Computed values

1. amorphous Si3N4 with 4.3 NH2 and 4.3 NH per nm², reaction N-H* + Ru(EtCp)2 → N-Ru(EtCp)* + EtCpH (Ru(EtCp)2 = bis(ethylcyclopentadienyl)ruthenium) at a full inhibitor layer of phenol (bound by phenol → C6H5O* + H*; 1.7 per nm²), 1.16 nm² cell, gas at 10 Pa: transition-state theory on rev-vdW-DF2//r2SCAN+rVV10 (remark: not checked against measurements; its edge-sharing tetrahedra may be unusually reactive; one patch of a glass that a learned potential made; the slab has a lower form; with estimated vibrations) Arrhenius activation energy of the reaction from the adsorbed state (250 °C) 2.55 eV, log10 of the rate constant of the reaction from the adsorbed state in s⁻¹ (250 °C) -11.7, log10 of the reverse rate constant in s⁻¹ (250 °C) 7.2, Arrhenius activation energy of desorption of the gaseous product (250 °C) 0.72 eV, log10 of the rate constant of desorption of the gaseous product in s⁻¹ (250 °C) 11.4, log10 of the reaction probability per collision (250 °C) -21.8
2. amorphous SiO2 with 4.1 OH per nm², MoCl5 adsorbed on a full inhibitor layer of (dimethylamino)dimethyl(3,3,3-trifluoropropyl)silane (bound by SiMe2(C2H4CF3)(NMe2) + H* → SiC5H10F3* + C2H7N; 2.1 per nm²), less one molecule per cell,, 1.45 nm² cell: transition-state theory on HSE06-D3(BJ)//r2SCAN+rVV10 (remark: not checked against measurements; one patch of a glass that a learned potential made; the slab has a lower form; with estimated vibrations) Arrhenius activation energy of molecular desorption (400 °C) 0.96 eV, log10 of the rate constant of molecular desorption in s⁻¹ (250 °C) 8.5, log10 of the rate constant of molecular desorption in s⁻¹ (400 °C) 10.6, log10 of the rate constant of molecular desorption in s⁻¹ (550 °C) 11.9
3. amorphous MoO3, OH coverage 4.1 nm⁻² (native MoOx model), reaction O-H* + HfCl4 → O-HfCl3* + HCl at a full inhibitor layer of bis(dimethylamino)dimethylsilane (bound by SiMe2(NMe2)2 + H* → SiC4H12N* + C2H7N; 2.0 per nm²), less one molecule per cell,, 10 Pa gas pressure, 1.46 nm² cell: transition-state theory on rev-vdW-DF2//r2SCAN+rVV10 (remark: not checked against measurements; an unconfirmed saddle; one patch of a glass that a learned potential made; with estimated vibrations) log10 of the net rate per site in s⁻¹, ignoring competing reactions (150 °C) 4.2, log10 of the net rate per site in s⁻¹, ignoring competing reactions (250 °C) 4.1, log10 of the net rate per site in s⁻¹, ignoring competing reactions (350 °C) 3.8
4. bare (110) face of tungsten, reaction [C3H4F3S]* + Hf(NMe2)4 → NMe2* + [C3H4F3S]Hf(NMe2)3 (Hf(NMe2)4 = tetrakis(dimethylamido)hafnium) at a full inhibitor layer of CF3C2H4SH (bound by CF3C2H4SH → C3H4SF3* + ½ H2; 6.1 per nm²), 1.48 nm² of surface per supercell: rev-vdW-DF2//r2SCAN+rVV10 (remark: not checked against measurements; an inhibitor lifts off the surface, over an unknown barrier; from a constrained structure, not a true saddle) transition-state energy (relative to the separated reactants) 9.63 eV, activation barrier (from the adsorbed state) 10.14 eV
5. bare Mo(110), reaction Ru(cymene)(chd) → Ru(chd)* + cymene* (Ru(cymene)(chd) = (1,3-cyclohexadiene)(p-cymene)ruthenium), 1.12 nm² cell: rev-vdW-DF2//r2SCAN+rVV10 (remark: r2SCAN+rVV10 missed its lab check on barriers; a higher saddle may lie on the way; crowded by its periodic images; the adsorbed molecule has a nearly broken bond) activation barrier (from the adsorbed state) 2.49 eV
6. Cl/Si(100)-(2×1) at one Cl per dimer atom, bis(ethylbenzene)molybdenum adsorbed, 1.18 nm² of surface per supercell: transition-state theory on r2SCAN+rVV10 (remark: not checked against measurements; a structure isn't fully relaxed; an electron probably moves on adsorption) Arrhenius activation energy of molecular desorption (250 °C) 1.01 eV, log10 of the prefactor of molecular desorption in s⁻¹ (250 °C) 18.1, log10 of the rate constant of molecular desorption in s⁻¹ (150 °C) 6.1, log10 of the rate constant of molecular desorption in s⁻¹ (250 °C) 8.4, log10 of the rate constant of molecular desorption in s⁻¹ (350 °C) 9.9, log10 of the rate constant of molecular desorption in s⁻¹ (450 °C) 11.0
7. OH-terminated amorphous HfO2 (6.7 OH nm⁻²), reaction C5H9O2* + H2O → tBuCOOH + OH* at a full inhibitor layer of pivalic acid (bound by tBuCOOH + OH* → C5H9O2* + H2O; 3.3 per nm²), 10 Pa gas pressure, 1.19 nm² cell: transition-state theory on rev-vdW-DF2//r2SCAN+rVV10 (remark: r2SCAN+rVV10 missed its lab check on layers' densities and losses; a higher saddle may lie on the way; includes a rearrangement of the surface; one patch of a glass that a learned potential made) log10 of the net rate per site in s⁻¹, ignoring competing reactions (150 °C) -2.3, log10 of the net rate per site in s⁻¹, ignoring competing reactions (250 °C) -1.1, log10 of the net rate per site in s⁻¹, ignoring competing reactions (350 °C) -0.8, log10 of the net rate per site in s⁻¹, ignoring competing reactions (450 °C) -0.6
8. bare TiN(100), reaction [C9H15N2]* + Ru(tmm)(CO)3 → [C9H15N2]Ru(tmm)(CO)2* + CO (Ru(tmm)(CO)3 = tricarbonyl(trimethylenemethane)ruthenium) at a full inhibitor layer of 1,3-diisopropylimidazol-2-ylidene (bound by IiPr → C9H15N2* + ½ H2; 1.7 per nm²), less one molecule per cell,, 1.78 nm² cell, gas at 10 Pa: transition-state theory on optB88-vdW//r2SCAN+rVV10 (remark: not checked against measurements; a lower path may exist; an upper limit; from a constrained structure, not a true saddle; other bonds change too; the final products' energy is unknown; the true top may be higher; with estimated vibrations) log10 of the net rate per site in s⁻¹, ignoring competing reactions (150 °C) -23.8, log10 of the net rate per site in s⁻¹, ignoring competing reactions (250 °C) -19.2, log10 of the net rate per site in s⁻¹, ignoring competing reactions (350 °C) -16.5
9. wz-CoO(0001) with 5.7 bridging OH nm⁻², as a model of the native oxide on cobalt, tetrakis(dimethylamido)hafnium adsorbed on a full inhibitor layer of butylphosphonic acid (bound by BuPO3H2 → PC4H10O3* + H*; 2.8 per nm²), less one molecule per cell,, 1.40 nm² of surface per supercell: r2SCAN+rVV10 (remark: not checked against measurements; includes a rearrangement of the surface) molecular adsorption energy (negative if bound) -1.15 eV
10. bare (111) face of copper, (1,3-cyclohexadiene)(methylcyclopentadienyl)iridium adsorbed on a full inhibitor layer of aniline (bound by aniline → C6H6N* + ½ H2; 5.4 per nm²), less one molecule per cell,, 1.48 nm² of surface per supercell: r2SCAN+rVV10 shortest distance from the molecule's Ir to an inhibitor's H 2.92 Å, height of the precursor's Ir above the undisturbed layer's top heavy atom 3.2 Å, net Bader charge of the adsorbed molecule 0.01 e
11. bare (0001) face of ruthenium, tris(tert-butoxy)(hydroxy)silane adsorbed on a full inhibitor layer of (dimethylamino)trimethylsilane (bound by SiMe3(NMe2) → SiC5H14N* + ½ H2; 1.9 per nm²), less one molecule per cell,, 1.57 nm² of surface per supercell: optB88-vdW//r2SCAN+rVV10 (remark: not checked against measurements) molecular adsorption energy (negative if bound) -1.43 eV
12. amorphous Al2O3 with 7.2 OH per nm², reaction [C6H6N]* + ZnEt2 → Et* + [C6H6N]ZnEt (ZnEt2 = diethylzinc) at a full inhibitor layer of aniline (bound by aniline + OH* → C6H6N* + H2O; 4.5 per nm²), 1.11 nm² cell: rev-vdW-DF2//r2SCAN+rVV10 (remark: not checked against measurements; a higher saddle may lie on the way; one patch of a glass that a learned potential made; the slab has a lower form) transition-state energy (relative to the separated reactants) 2.32 eV, activation barrier (from the adsorbed state) 2.72 eV
13. disordered RuO2 layer on Ru(0001), with 3.8 OH per nm² (a model of ruthenium's native oxide), reaction Hf(NEtMe)4 → C12H31HfN4* + H* (by C-H scission; Hf(NEtMe)4 = tetrakis(ethylmethylamido)hafnium), 10 Pa gas pressure, 1.57 nm² cell: transition-state theory on r2SCAN+rVV10 (remark: this method missed its lab check on sticking probabilities; a lower, reacted state exists; a structure isn't fully relaxed; includes a change of the surface's moments; includes a rearrangement of the surface; one patch of a glass that a learned potential made) log10 of the prefactor of the reaction from the adsorbed state in s⁻¹ (250 °C) 12.7, log10 of the rate constant of the reaction from the adsorbed state in s⁻¹ (250 °C) 11.5
14. bare (111) face of iridium, reaction C4H9S* → C4H8 + SH* at a full inhibitor layer of butanethiol (bound by BuSH → C4H9S* + ½ H2; 5.7 per nm²), 1.59 nm² of surface per supercell: r2SCAN+rVV10 (remark: this method missed its lab check on layers' densities and losses; a structure isn't fully relaxed) activation barrier 1.59 eV
15. 4H-SiC(0001), with one OH on each top Si atom, reaction O-H* + RuCp2 → O-Ru(C5H5)* + CpH (RuCp2 = bis(cyclopentadienyl)ruthenium), 0.98 nm² cell: ωB97M-V//r2SCAN+rVV10 (remark: not checked against measurements; on the hexagonally stacked one of this polytype's two terraces) reaction energy (from the separated reactants to the adsorbed products) 1.11 eV, reaction energy (from the separated reactants to the separated products) 1.54 eV, desorption energy of the gaseous product 0.43 eV
16. Si0.5Ge0.5(100) with OH on the Si end and H on the Ge end of each dimer, placed on alternate sides of the row, reaction HfCl4 → HfCl3* + Cl* (opening one of the surface's Si-Si bonds), 10 Pa gas pressure, 1.22 nm² cell: transition-state theory on rev-vdW-DF2//r2SCAN+rVV10 (remark: this method missed its lab check on sticking probabilities; a lower path may exist; one random arrangement of the alloy; with estimated vibrations) log10 of the rate constant of the reaction from the adsorbed state in s⁻¹ (250 °C) -11.1